Crystal & Case & Method & Ge–Se distance to the leaving group [Å] \\
\hline
first reaction intermediate in the H3O⁺-assisted hydrolytic scission of the Ge–Se linkage of GeH2(OH)–SeGeH3 (modelling GeSe) in water & 3 further explicit waters, etchant at 1 mol/L, associative path; at this point: with the bond whole & B3LYP-D4/C-PCM & 2.486 \\